DFT results

At the r²SCAN+rVV10 level, single Cr atom on free-standing ML 1H-MoS2 with one empty S column (remark: this method missed its lab check) shows a −ΔE_ads at the most stable site, relative to the free atom of 2.67 eV, an adsorption energy at the most stable site relative to bulk Cr, negative if more stable than the bulk of 1.08 eV and a relative energy of the deepest site (zero: adatom on pristine sheet) of -1.30 eV.
According to r²SCAN+SOC + Boltzmann transport with a constant mean free path, Lu4PdGa12 [Im-3m] (r2SCAN-relaxed structure) (remark: the same calculation in r2SCAN missed its lab check) has a low-field ordinary Hall constant at 295 K (positive if hole-like) of 2.63 ×10⁻¹⁰ m³/C.
According to optB88-vdW//rev-vdW-DF2, the reaction Ta(CO)* → Ta* + CO* on N-terminated ε-TaN(10-11) (remark: this method puts whole depositions too far uphill) has a ΔE_rxn (species adsorbed separately) of 1.05 eV.
At the r²SCAN-D4/SMD//B3LYP-D4 level, germanium–hydrogen bond hydrolysis in GeH3-H by liquid water (pure water, 3 explicit water molecules added, direct reaction, no adduct formed) (remark: this method missed its lab check; ωB97M-V's barriers for Ge and SiGe are far above those from measured etch rates) shows an activation free energy at 25 °C (largest rise from the reactants or any earlier minimum) of 165.5 kJ mol⁻¹ and a log10(k_Eyring/s⁻¹) per bond at 25 °C in pure water of -16.2.
According to ωB97M-V/SMD//B3LYP-D4, the aqueous cleavage of the Si-N bond of Si(NH2)2(OH)-NHSiH3 (a cluster model of silicon nitride) by water (helped by acetic acid) (associative pathway, 3 additional explicit waters, etchant concentration 1 mol/L) (remark: this method missed its lab check) has a free energy of the product complex with respect to the isolated reactants at 25 °C of -79.1 kJ mol⁻¹.
At the PBE0-D3(BJ)/SMD//B3LYP-D4 level, aqueous Si-Si bond oxidation with H2O2 as the oxidant in the Si(GeH3)2(OH)-SiH3 cluster used to model SiGe (extra explicit H2O: 3, etchant: 1 mol/L, reaction type: multistep oxidation) (remark: this method missed its lab check) shows an activation free energy at 25 °C (largest rise from the reactants or any earlier minimum) of 97.2 kJ mol⁻¹ and a log10 of the per-bond transition state theory rate in s⁻¹ at 25 °C in 1 M etchant of -4.2.
According to r²SCAN+rVV10 with HSE06 band edges, C on P's site in In4AsP3 [P-43m] (an ordered alloy, in the growth that favours it most, with chemical potentials relative to the elements of 0 eV for C and -0.7 eV for P) (remark: not checked against measurements) has a formation energy at the VBM for charge state -1 of 3.05 eV and a formation energy (EF = Eg/2) of 2.48 eV.
According to RPBE-D3//r²SCAN+rVV10, Si2H6 on Ge(100)-(2×1) with each dimer atom capped by a single H (adsorbed as the whole molecule, 0.78 per square nanometre) (remark: not checked against measurements) has an adsorption energy, defined as E(adsorbate/surface) − E(surface) − E(free adsorbate) of -0.31 eV.